DFT results

Task: estimate the optB88-vdW//rev-vdW-DF2 result for SiCl2F_ads → SiCl2_ads + F_ads on silicon-terminated Mo3Si(110) (remark: the same calculation in rev-vdW-DF2 missed its lab check).
Answer: activation barrier from the adsorbed reactant 0.67 eV

Task: estimate the HSE06 on r²SCAN geometries result for a Zn atom (bonded to 4 O; 3.18 Å from the defect) at interstitial H (charge -1; as a hydroxyl; nearest metals In at 2.5 Å, In at 2.6 Å, Zn at 2.6 Å, Zn at 2.7 Å and In at 2.9 Å) in non-crystalline In–Ga–Zn oxide with [In]:[Ga]:[Zn] = 5:1:6 (remark: such values missed their lab check; a learned potential made the glass; it may ionize in a larger cell; metals trap two of the electrons, and in HSE06 such forms are almost never as stable as charge +1; includes a lasting rearrangement of the glass; the sign means little, as η is near 1).
Answer: quadrupole coupling C_Q of ⁶⁷Zn -28.5 MHz

Q: What does r²SCAN+rVV10 give for the reaction O-[C6H12BO2]* + MoCl5 → O-MoCl4* + [C6H12BO2]Cl at a full inhibitor layer of pinacolborane (bound by HBpin + H* → BC6H12O2* + H2; 2.8 per nm²) on a-SiO2 with a surface OH coverage of 4.1 per nm² (1.45 nm² supercell) (remark: not checked against measurements; one patch of a glass that a learned potential made; the reference layer relaxed to a lower form; the slab has a lower form)?
A: The transition-state energy (relative to the separated reactants) is 1.46 eV, the activation barrier (from the adsorbed state) is 2.09 eV, the reaction energy (from the separated reactants to the adsorbed products) is 0.72 eV and the reaction energy (from the separated reactants to the separated products) is 0.57 eV.

Q: What does HSE give for interstitial gallium in wurtzite GaN (most favourable atomic arrangement for each defect charge) (remark: not checked against measurements)?
A: The lowest principal value of the elastic dipole (positive if it expands the crystal) (charge +3, Fermi level at the valence band top) is 13.3 eV, the middle principal value of the elastic dipole (positive if it expands the crystal) (charge +3, Fermi level at the valence band top) is 21.7 eV and the highest principal value of the elastic dipole (positive if it expands the crystal) (charge +3, Fermi level at the valence band top) is 21.7 eV.